We ran r2SCAN shifted to the HSE06 gap on Sn3GeO8 (Immm) and found that its refractive index n along [100] at λ = 589 nm is 2.03, its refractive index for 589 nm light polarised parallel to the b-axis is 1.96 and its refractive index along the c axis at 589 nm is 1.95.

We ran DFT (r2SCAN) on Ag8Ga (I4/mmm) and found that its volume per atom is 17.1 Å^3/atom.

We ran DFT (r2SCAN) on TiNb3 (Fm-3m) and found that its avg. spin mag. moment per Ti (own + induced) is 0.80 μ_B.

When La8Po3O8Se (P4/mmm) is calculated with DFT (r2SCAN), the average QTAIM atomic volume of La is 20.6 Å³, the average QTAIM atomic volume of Po is 45.7 Å³, the average QTAIM atomic volume of O is 13.9 Å³ and the average QTAIM atomic volume of Se is 38.4 Å³.

When Y4GeSeS2 (P2/m) is calculated with DFT (r2SCAN), the L* is 60, the a* is -2, the b* (CIELAB color) is 2 and the chroma in the CIE L*a*b* colour space is 3.

We ran hybrid DFT (HSE06) on MgGeIrO6 (P-31c) and found that its calculated direct gap Eg^dir is 1.61 eV.

When Ca4Pd (Ibam) is calculated with DFT (r2SCAN), the Ca-3d N(EF) per eV per Ca atom is 0.55 and the Pd-4d N(EF) per eV per Pd atom is 0.21.

When Y2Pd2Cu3 (C2/m) is calculated with DFT (r2SCAN), the L* is 78, the a* is 6, the b* (CIELAB color) is 5 and the chroma in the CIE L*a*b* colour space is 8.

When GaTi4Se8 (F-43m) is calculated with DFT (r2SCAN), the electronic DOS at the Fermi energy is 0.20 per eV per atom.

When Mo2RhPt5 (Amm2) is calculated with DFT (r2SCAN), the unscreened intraband plasma energy is 4.13 eV, the lowest bare plasma energy over all polarisations is 2.60 eV, the solar absorptance αs (opaque) is 33 %, the fraction of daylight transmitted by a 10-nm-thick film is 10 %, the spectral width of the indefinite-permittivity range is 0.00 eV and the avg. Im ε_inter for λ from 800 to 2500 nm is 62.

We ran r2SCAN+U on Li2UBr6 (C2/m) and found that its elastic constant C44 is 10.1 GPa, its elastic constant C55 is 7.3 GPa, its elastic constant C66 is 7.0 GPa, its elastic constant C15 is 0.8 GPa, its elastic constant C25 is 0.3 GPa and its elastic constant C35 is -2.7 GPa.

We ran r2SCAN+rVV10 on the 99Ru Mössbauer parameters of RbCoRuCl6 (C2) and found that its chemical isomer shift of Ru relative to ruthenium metal is -0.65 mm/s, its Ru quadrupole coupling constant is -1.49 mm/s, its electric field gradient (EFG) Vzz at ruthenium nuclei is -19.3 ×10²¹ V/m² and its asymmetry parameter η of the Ru EFG tensor is 0.32.

We ran r2SCAN+rVV10 on Rb3Tl2US6 (C2/m) and found that its local magnetic moment on Tl is 0.07 μ_B and its local magnetic moment on U is 0.49 μ_B.

We ran DFT (r2SCAN) on TaSi (Immm) and found that its Ta-5d N(EF) per eV per Ta atom is 0.23 and its Si-3p N(EF) per eV per Si atom is 0.033.

When Sc3TaIr4 (I4/mmm) is calculated with DFT (r2SCAN), the volume per atom is 16.6 Å^3/atom.

When ZnMnS2 (P3m1) is calculated with DFT (r2SCAN), the m* of holes parallel to the (001) plane is 4.2 m_e and the c-axis hole mass mh,c is 2.2 m_e.